Simulation summary

With rev-vdW-DF2, we obtain for the band of the antisymmetric B-H stretch of BH2 bonded to two Ge (one mode per cell) at the reacting site after the step B2H6(g) → BH3* + BH3(g) (at the two atoms of one dimer (bare Ge and bare Ge)) on Ge (001) (2×1 phase, H-capped elsewhere) (2.6 nm² cell) (remark: not checked against measurements; the product may have lower forms) an absolute IR intensity A per cell (E-field perpendicular to the surface) of 0.0 km/mol.
With DFT-r2SCAN, we obtain for the Si_Hf-Si_Hf complex in ferroelectric orthorhombic HfO2 (charge -2, C1 symmetry, local vibrational mode: the highest of 7) (remark: its lab check passed, but had no case like this) a harmonic frequency shift Δω of the defect with a ³⁰Si–³⁰Si pair relative to ²⁸Si–²⁸Si of -11.9 cm^-1.
With PBE0-D3(BJ) on r2SCAN+rVV10 geometries, we obtain for the reaction Se-Se + HCl → Se-Cl + H-Se of one molecule with one Se-Se bond in amorphous phase of As2Se3 (at one 2.36 Å bond picked for a low transition state, with the attacked Se bonded to 1 Se and 1 As, and the leaving Se to 1 Se and 1 As at an angle of 99° to the bond) (remark: not checked against measurements; a learned potential made the glass) a ΔE(free molecule + empty glass → pre-reaction complex) of 0.11 eV.
With r2SCAN+rVV10, we obtain for Pca2₁ HfO2 with La on 6.25% and V on 6.25% of the cation sites (stress-free, one quasi-random Hf28La2V2O64 cell, uniform polarization reversal with oxygen crossing the cation planes, through Pbcm) an average volume per cation in the transition-state structure of 32.86 Å^3 and a calculated bandgap (at the transition state) of 1.95 eV.
With r2SCAN ΔSCF on r2SCAN+rVV10 geometries, we obtain for a B atom (in BCl2; bonded to 2 Cl, and to 3 Ta of the surface) of the adsorbed product of the step BCl3 → BCl2* + Cl* on bare Ta(110) (coverage 0.81 per nm²) (remark: its lab check passed, but had no case like this; the product may have lower forms) a B 1s core-level binding energy (CLBE, Fermi-level reference, aligned to one measured peak) of 189.51 eV.
Calculations on an O atom (bonded to 1 In and 3 Zn; to 1 In and 4 Zn without the defect; 3.05 Å from the defect) at an O vacancy holding one H (charge +1; as H on metal; the missing O was bonded to 1 In and 3 Zn; nearest metals In at 1.8 Å, Zn at 2.1 Å, Zn at 2.2 Å, Zn at 2.2 Å and In at 3.3 Å) in indium zinc oxide (amorphous, 1 In per 3 Zn) with DFT-r2SCAN (remark: such values missed their lab check; a learned potential made the glass) yield an oxygen-17 quadrupolar coupling C_Q of 2.98 MHz and an electric field gradient asymmetry parameter of 0.19.
Calculations on Ru on Ga's site in wurtzite GaN in P63mc (charge 0, spin 1/2, about Cs symmetry, nucleus: Ga with 4 N at 1.93 to 1.96 Å, 6.39 Å from the atom with the most spin, mean of 2 alike) with DFT-HSE06 yield a nuclear quadrupole coupling constant (NQCC) of gallium-69 of 3.78 MHz, an asymmetry parameter η of 0.27, a site spin magnetisation (Voronoi-cell integration) of 0.001 electrons and a p-projected spin magnetization within the atom's PAW sphere of 0.001 electrons.
Calculations on a neutral Te atom on Sb's site in clean (110) face of InSb (1.80 nm² cell) with r2SCAN+rVV10 (remark: this method missed its lab check; may include the trapping of the dopant's carrier) yield an E_seg (layer 6 → top layer), negative if favorable of -0.68 eV, an E_seg (layer 6 → layer 2), negative if favorable of -0.28 eV, a segregation energy from the sixth atomic layer to the third atomic layer, negative if favourable of -0.12 eV and a ΔE_seg (L6 → L4), <0 favourable of -0.08 eV.